{"compound": "amorphous form of InGaZnO₄", "system": "In atom (neighbours O at 2.10, 2.10, 2.16, 2.17, 2.21 and 2.45 Å; nearest metal Ga at 3.06 Å; 5.3 Å from the defect) at an O vacancy holding one H (charge 0; as H on metal; the missing O was bonded to 2 In, 1 Ga and 1 Zn; nearest metals In at 1.9 Å, In at 2.1 Å, Zn at 2.2 Å, Ga at 3.3 Å and Ga at 3.4 Å)", "method": "HSE06 on r2SCAN geometries", "remark": "a learned potential made the glass; it may ionize in a larger cell; this form is never the stable one in HSE06", "net s spin on the atom (in its PAW sphere) [electrons]": 0.004, "net p spin on the atom (in its PAW sphere) [electrons]": 0.001, "net d spin on the atom (in its PAW sphere) [electrons]": 0.000}